[DFT-PBEsol] CuAg3Al3 (R3): bulk modulus = 111 GPa
[DFT-PBEsol] (010) Cs2TiF4Cl2 surface (C2/m), film thickness 13.7 Å: avg. NN distance rNN = 2.233 Å, slab thickness d between the centres of the outermost atoms = 12.66 Å, minimum atomic pair distance r_min = 1.829 Å
[r2SCAN+D3(BJ)] Ta2MoS5Se (Cm): average distance from Ta to its 6 nearest neighbors = 2.474 Å
[SevenNet-l3i5 (machine-learned potential)] TiMoAl6 (P4/mmm), Ge substituting for Al (next to 8 Al and 4 Ti), 1 in 24: substitutional energy = 0.3 eV
[MACE-MPA-0 (machine-learned potential)] ordered ZrCuAl0.25Ga0.75 (P-43m): heat of formation = -0.3 eV/atom
[WC] AgTeO3 (P2_1/m): theoretical maximum gap around the Fermi energy = 1.200 eV, theoretical E_gap (HOMO-LUMO) = 1.200 eV
[rVV10] PuNiC2 (Amm2), (010) surface, 4.5 Å film: γ_surf = 2.0 J m-2
[DFT-PBEsol] (110) Y3ScAg2 surface (P4/mmm), film thickness 5.0 Å: density of states within about 0.2 eV of the Fermi energy = 1.332 states/eV per atom
[ωB97X] Sn2TiO4 (P4_2/mbc), substitutional C on the O site (next to 1 Sn and 2 Ti), 1-in-16 replacement: theoretical E_gap (HOMO-LUMO) = 4.758 eV
[PBEsol+D3(BJ)] In5P4As (I-4): theoretical maximum gap around the Fermi energy = 0.305 eV, theoretical E_gap (HOMO-LUMO) = 0.305 eV
[DFT-PBEsol] (010) Mn2TiSe4 surface (Cm), film thickness 3.5 Å: maximum site-projected spin moment = 4.184 Bohr magnetons
[HISS] (110) Ca4Au5In surface (P4/mmm), film thickness 7.6 Å (remark: doubtful: it includes the strain energy of another functional's geometry): γ_surf = 0.6 J m-2
[PBEsol+DMFT] Tl2PdHg2Cl8 (C2/m), substitutional Ca on the Tl site, 1-in-4 replacement: maximum long-time d-shell magnetic moment in the paramagnetic phase = 0.677 Bohr magnetons, maximum instantaneous local moment of a d shell = 0.862 Bohr magnetons
[DFT-PBEsol] MnCo2Ge (Fm-3m), Fe substituting for Co, 1 in 16: density of states within about 0.4 eV of the Fermi energy = 0.441 states/eV per atom, spin polarization near EF = 65.79 %, net magnetic moment of the simulation cell (spin only) = 39.01 Bohr magnetons, maximum site-projected spin moment = 2.971 Bohr magnetons
[DFT-HSE06] Y5AgIn4 (P4/mmm): theoretical band gap Eg = 0.0 eV
[MACE-MPA-0 (machine-learned potential)] La2RuRh3Si2P2 (C2): arithmetic mean of the Voigt and Reuss shear moduli = 66.09 GPa, Hill-averaged Young's modulus = 168.0 GPa, ω_max(Γ) of the simulation cell = 315.4 1/cm, LaRu2SiP–LaRh2SiP mixing energy (I4mm endmembers as reference) = -7.126 meV atom⁻¹, polycrystalline Poisson's ratio ν (Hill average) = 0.271, polycrystalline P-wave velocity = 5.203 km s⁻¹
[r2SCAN+rVV10] TaV2Mn3 (P4/mmm), neutral vanadium-on-Mn antisite defect (next to 6 Mn and 8 V), 24-atom simulation cell, with respect to the elemental phases: formation enthalpy = 0.3 eV
[vdW-DF2] Ca2Ru2O7 (I4_1/amd), substitutional Pb on the Ru site, 1-in-8 replacement: density of states within about 0.4 eV of the Fermi energy = 0.711 states/eV per atom
[SevenNet-0 (machine-learned potential)] Y3InO (P6_3/mmc), neutral O vacancy, 30-atom simulation cell, with respect to the elemental phases: formation enthalpy = 6.5 eV
[SCAN+rVV10] (110) MgSc3In2 surface (P4/mmm), film thickness 10.0 Å: theoretical band gap Eg = 0.0 eV
[HSE06+D3] BiIn2Sb3Te9 (Cm), 2D sheet, 2L: VBM depth below vacuum = 5.2 eV
[rMS-RPBEl] ScTiCo2 (P4/mmm): magnetic moment per atom = 0.3 Bohr magnetons per atom
[DFT-PBEsol] GaAlBN3 (P2_1), substitutional Zn on the B site, 1-in-6 replacement (remark: doubtful: the moment doesn't fit the electron count, so bands are partly filled on this k-mesh): net magnetic moment of the simulation cell (spin only) = 0.855 Bohr magnetons, maximum site-projected spin moment = 0.127 Bohr magnetons
[PBEsol+U] cubic zirconium vanadate (Pa-3), substitutional Ga on the Zr site, 1-in-4 replacement: net magnetic moment of the simulation cell (spin only) = 0.997 Bohr magnetons, maximum site-projected spin moment = 0.101 Bohr magnetons
[r2SCAN+rVV10] SrMg2CrN4 (Pmn2_1), substitutional O on the N site (site 1 of 3), 1-in-16 replacement: substitutional energy = -2.8 eV
[SevenNet-l3i5 (machine-learned potential)] V6Mo5In (Immm): bulk modulus = 242 GPa
[vdW-DF3-opt1] Sr4Zn (I4/m), (101) surface, 14.9 Å film: work function = 2.7 eV
[r2SCAN+SOC] (010) WRu6Al5 surface (Cmmm), film thickness 19.0 Å: theoretical band gap Eg = 0.0 eV
[SevenNet-l3i5+D3(BJ) (machine-learned potential)] Ca2PbBr6 (C2/m), 2D sheet, 1L: heat of formation = -1.8 eV/atom
[DFT (LDA)] MnRe3Al2 (Amm2) (remark: doubtful: it includes the strain energy of another functional's geometry): heat of formation = -0.2 eV/atom
[WC] La2AuGe (Fm-3m): density of states within about 0.2 eV of the Fermi energy = 1.191 states/eV per atom, Fermi-surface average of vF = 2.269 10⁵ m/s
[DFT-r2SCAN] SrSbAsO6 (P312), neutral native As interstitial, supercell size: 27 atoms: greatest distance moved by any host atom = 1.534 Å